Simulation summary

Q: What does LDA give for Ti$_{4}$VCrC$_{4}$ [C2/m, monoclinic] ((001) in-plane biaxial strain of -3.6%)?
A: The average DOS within approximately ±0.2 eV of the Fermi level is 0.462 states/eV per atom, the strain energy is 44.60 meV atom⁻¹ and the average of the two in-plane principal stresses (tension taken as positive) is -19.94 GPa.

Task: estimate the PBE result for ScCrSi [Amm2].
Answer: maximum local spin moment 2.590 Bohr magnetons

Task: estimate the revPBE result for ilmenite-type SnMnO$_{3}$ [R-3, rhombohedral] (at 2.5 GPa) (remark: doubtful: the gap is so narrow that the bands may be crossed or inverted).
Answer: calculated smallest direct gap 0.073 eV

Task: estimate the WC result for infinite-layer CaFeO$_{2}$ [P4/mmm, tetragonal] (lattice parameters set to CaCuO$_{2}$ values).
Answer: total magnetic moment per atom 0.77 μ_B/atom

Task: estimate the TPSS result for ordered Ge$_{0.125}$Si$_{0.875}$ [P3m1, trigonal].
Answer: calculated band gap E$_{g}$ 0.42 eV

Task: estimate the GLLB-SC result for InGaAl2P4 [Pm].
Answer: average electron effective mass 0.29 m₀

Q: What does LDA give for ZrPCl [P-4m2] (at 1 GPa) (remark: doubtful)?
A: The direction-averaged hole mass m$_{h}$ (harmonic mean) is 0.909 m₀.

Q: What does PET-OMAD-S (machine-learned potential) give for PtZn [P6$_{3}$/mmc, hexagonal] (remark: without LO-TO splitting)?
A: The top zone-centre optical mode is 197 cm-1.

Q: What does SevenNet-l3i5 (machine-learned potential) give for Cd2SSe [P3m1] (+2.25% biaxial strain in the (0001) plane, other dimensions held) (remark: without LO-TO splitting)?
A: The top zone-centre optical mode is 230 cm-1.

Task: estimate the PBE result for LaLuAl$_{2}$O$_{6}$ [Imm2, orthorhombic] (remark: doubtful).
Answer: direction-averaged hole mass m$_{h}$ (harmonic mean) 0.996 m₀

Q: What does PBEsol give for an ultrathin sheet of SnS (stannous sulfide)?
A: The calculated smallest direct gap is 1.203 eV.

Task: estimate the r²SCAN result for Ca$_{2}$In$_{2}$O$_{5}$ [Ima2, orthorhombic].
Answer: atomic volume 14.2 Å³/atom